Simulation summary

Calculations on rock-salt germanium(II) selenide ((001) plane strained biaxially by +3%, remaining dimensions unchanged) with AM05 yield an elastic strain energy of 20.27 meV/atom and a direction-averaged in-plane stress σip (positive for tension) of 4.662 GPa. With PET-MAD-S 1.6+D3(BJ) (machine-learned potential), we obtain for HfZrS2Se2 [Cm, No. 8] (+2.25% [001] uniaxial strain) an elastic strain energy of 4.315 meV/atom and a σ (uniaxial, tension positive) of 2.585 GPa. Calculations on Li8GeO6 [P63cm] (+1% uniaxial strain along [1-100], other dimensions held) with PET-OMat-S (machine-learned potential) yield an elastic strain energy of 0.406 meV/atom and a σ (uniaxial, tension positive) of 1.346 GPa. With PBE+D3(BJ), we obtain for HfZr2Se6 [C2/m] (+2.4% uniaxial strain along [100], other dimensions held) an elastic strain energy of 4.735 meV/atom and a σ (uniaxial, tension positive) of 2.607 GPa. With PET-OMAD-S (machine-learned potential), we obtain for SnSi4C5 [R3m, No. 160] (ε_biax = -1.2% in the (10-10) plane) an elastic strain energy of 4.810 meV/atom and a direction-averaged in-plane stress σip (positive for tension) of -5.769 GPa. With PBEsol, we obtain for AgCu2Ga [P4/mmm, No. 123] (ε_biax = +2% in the (001) plane) (remark: doubtful) an elastic strain energy of 1.509 meV/atom. Calculations on Fe6Co5Ni [Cmmm, No. 65] (ε_biax = +2% in the (100) plane) with EAM (force field) yield an elastic strain energy of 3.374 meV/atom and a direction-averaged in-plane stress σip (positive for tension) of 2.457 GPa. Calculations on AgAu2N [P4/mmm] (-0.5% biaxial strain in the (001) plane) with PBEsol yield an elastic strain energy of 0.933 meV/atom and a direction-averaged in-plane stress σip (positive for tension) of -1.461 GPa. With PBE+D3(BJ), we obtain for HfSSe [P3m1, No. 156] (sheared by +6.75% between the [1-100] and [0001] axes) an elastic strain energy of 5.054 meV/atom and a τ of 1.085 GPa. Calculations on boron nitride [F-43m, No. 216] (ε_biax = -1.6% in the (001) plane) with PBE yield an elastic strain energy of 8.725 meV/atom and a direction-averaged in-plane stress σip (positive for tension) of -14.85 GPa. Calculations on AlW2Mo3 [Pm, No. 6] ((100) plane strained biaxially by +2%, remaining dimensions unchanged) with PET-MAD-S 1.6 (machine-learned potential) yield an elastic strain energy of 19.63 meV/atom and a direction-averaged in-plane stress σip (positive for tension) of 9.763 GPa. Calculations on PtPdSi2 [Pmc21, No. 26] (ε_biax = -1% in the (001) plane) with PBE yield an elastic strain energy of 2.630 meV/atom and a direction-averaged in-plane stress σip (positive for tension) of -2.525 GPa.